r²SCAN+rVV10 predicts that AgNb4S8 (R3m, no. 160) has a theoretical band gap of 0.00 eV.
HSE06 gives Ga2TiO5 (Cmcm, no. 63) a theoretical band gap of 4.68 eV.
r²SCANh predicts that Cu16WMo7O32 (I222, no. 23) has a theoretical band gap of 2.38 eV.
r2SCAN gives Ba4TiN4 (P-1, no. 2) a theoretical band gap of 1.13 eV.
evGW0 predicts that Tl2Ag2GeTe4 (Fmm2, no. 42) has a theoretical band gap of 0.76 eV.
r²SCAN+D4 predicts that AgP3Se6 (C2, no. 5) has a theoretical band gap of 1.09 eV.
r2SCAN predicts that CeZr11O24 (P1, no. 1) has a theoretical band gap of 2.38 eV.
HSE06 gives Ag8Cd4CoSn3Se12S4 (Cm, no. 8) a theoretical band gap of 0.00 eV.